diffusion of the Co vacancy along the Σ3 (112)[1-10] symmetric tilt grain boundary in fluorite CoSi2; GGA-PBEsol (remark: not checked against measurements); segregation energy from the same defect in bulk CoSi2 (negative if bound): -0.77 eV